Formula; Space group; Method; Result
Ga3Cu2Ca; P6/mmm, No. 191; DFT-r2SCAN; "intensity reflection coefficient at 450 nm 55 %; intensity reflection coefficient at 550 nm 56 %; intensity reflection coefficient at 633 nm 71 %; intensity reflection coefficient at 650 nm 72 %"
CuSmSb2; P4/nmm, No. 129; DFT-r2SCAN; "minimum copper–antimony bond distance d_min 2.65 Å; nearest-neighbour Sb–Sb distance 3.03 Å; minimum samarium–antimony bond distance d_min 3.20 Å"